compound & case & functional & remark & result \\
\hline
Ca-doped polar orthorhombic HfO2 (Pca2₁) with Ca on 6.25% of cation sites and charge-compensating vacancies on 3.12% of O sites & (111) film, equibiaxial strain -2%, one SQS realization (Hf30Ca2O62), lowest unconstrained path found for polarization switching in 32 f.u. & HSE06 on r2SCAN+rVV10 geometries & not checked against measurements & polarization switching barrier 23.5 meV per formula unit \\
Ba-doped polar orthorhombic Hf0.5Zr0.5O2 (Pca2₁) with Ba on 3.12% of cation sites and charge-compensating vacancies on 1.56% of O sites & (001) film, equibiaxial strain +1%, one SQS realization (Zr16Hf15BaO63), lowest unconstrained path found for polarization switching in 32 f.u. & HSE06 on r2SCAN+rVV10 geometries & not checked against measurements; the path passes a structure below both polar states & polarization switching barrier 30.9 meV per formula unit \\
wurtzite Zn0.67Mg0.33O with Na on 8.33% of the cation sites and compensating vacancies on 4.17% of the O sites & stress-free, one quasi-random Zn28Mg16Na4O46 cell, lowest unconstrained path found for polarization reversal in 48 formula units & r²SCAN & not checked against measurements & polarization switching barrier 49.6 meV per formula unit \\
polar orthorhombic (Pca21) HfO2 with Sc on 6.25% of the cation sites and compensating vacancies on 1.56% of the O sites & (001) film at +3% biaxial strain, one quasi-random Hf30Sc2O63 cell, uniform polarization reversal with oxygen crossing the cation planes, through Pbcm & r2SCAN+rVV10 & not checked against measurements & polarization switching barrier 171.4 meV per formula unit; energy of the polarization-reversed state with respect to the starting state, for a fixed dopant arrangement 2.4 meV per formula unit; c-axis spontaneous polarization, half the polarization change on switching 72.3 μC/cm2 \\